PBE run on Na2H2SbI (Pm, monoclinic) (remark: doubtful) finished: harmonic average of the effective mass of holes over crystal directions = 0.827 mₑ